Within r2SCAN, the titanium platinum carbide Ti3Pt2C2 (space group P2/m) is found to have a formation energy of -0.8 eV per atom.
Within r2SCANh, Zn7Be24GeTe32 (space group Cm) is found to have a calculated band gap with spin-orbit coupling of 1.72 eV, a density of 5.18 g/cm³ and an energy above competing phases of 39 meV/atom.
HfTa3Ge4Sb3Te (space group P4mm) was studied in r2SCAN, where its bulk modulus equals 124 GPa.
The (10-14) surface of Pb5Ir3O14 (space group R-3m) was studied in r2SCAN, where its surface energy equals 1.0 J/m².
the manganese cobalt arsenide Mn8Co13As8 (space group I-4m2) was studied in r2SCAN, where its formation energy equals -0.2 eV per atom.
ordered InSb0.25As0.25P0.5 (space group C2) was studied in HSE06, where its calculated least direct gap equals 0.81 eV and its calculated band gap with spin-orbit coupling equals 0.70 eV.
A (100) slab of B1 ZrC was studied in r2SCAN+rVV10, where its surface energy equals 2.0 J/m². When ZrC (Fm-3m) is measured, the mean surface energy is 0.9 J/m².
Cu4ScIn3Si4S16 (space group P-4) was studied in the study of doping limits (r2SCAN, against HSE06's band edges), where its p-type doping limit above the valence-band top equals 1.36 eV.
Cd2BeO3 (space group Cmcm) was studied in G0W0 from r2SCAN (with r2SCAN's spin-orbit coupling added), where its calculated least direct gap by G0W0 with spin-orbit coupling equals 2.08 eV and its calculated excess of the least direct gap over the band gap by G0W0 with spin-orbit coupling equals 0.07 eV.
Within r2SCAN+rVV10, NaLi6Be4Mo9Si14N36 (space group Amm2) is found to have a formation energy of -1.2 eV per atom.
Within r2SCAN, ordered TlMg6Cd2In0.5Al0.5Se9 (space group Pm) is found to have a Young's modulus of 44 GPa.
ordered K1.5Li2.5Bi (space group P-3m1) was studied in r2SCAN+rVV10, where its calculated band gap equals 0.0 eV.
Within r2SCAN+rVV10, Te24O49 (space group P1) is found to have a volume of 15 Å³ per atom.
A (111) slab of Li2P2Se6 (space group C2/m) was studied in r2SCAN+rVV10 (remark: perhaps lowered by a distortion), where its surface energy equals 0.2 J/m².
MgIn10Se10S6 (space group Pnnm) was studied in r2SCAN+rVV10, where its density equals 5.31 g/cm³, its energy above competing phases equals 27 meV/atom and its cohesive energy equals 3.48 eV/atom.
Zr3Ta6PbSnC7 (space group P3m1) was studied in r2SCAN, where its bulk modulus equals 216 GPa.